First-principles data

1. La₆SnBi (P4/mmm, tetragonal), neutral vacant lanthanum site (VLa) (next to 4 Bi and 8 La), supercell size: 32 atoms, reference: pure elements: r²SCAN+SOC (remark: doubtful: it includes the strain energy of another functional's geometry) E_form 0.78 eV
2. YIn₃N₄ (Pm3̄m, cubic), neutral yttrium self-interstitial (Yᵢ), supercell size: 32 atoms, reference: pure elements: PBEsol (remark: doubtful) E_form 2.81 eV